First-principles data

At the PBE level, the (11-20) surface of LaTiTaO6 [P312] (10.5 Å film) shows an electron affinity χ of 3.84 eV.

At the r2SCAN level, the (100) facet of NaZnSb (sodium zinc antimonide) [#129] (d_slab = 11.0 Å) shows an electron affinity χ of 3.48 eV.

At the PBEsol level, the ZnGaPS (11-20) surface [#160] (d_slab = 3.8 Å) shows an electron affinity χ of 3.39 eV.

According to HSE06@PBE, a 2D sheet of BiSbTe3 [#11] (1L) has an electron affinity χ of 4.01 eV.